{"formula": "In2GaAlAs4", "sg": "Pmm2", "case": "(100) biaxial strain, ε = -0.8%", "xc": "PBEsol", "energy relative to the unstrained cell [meV/atom]": 1.420, "mean in-plane stress, positive in tension [GPa]": -1.021}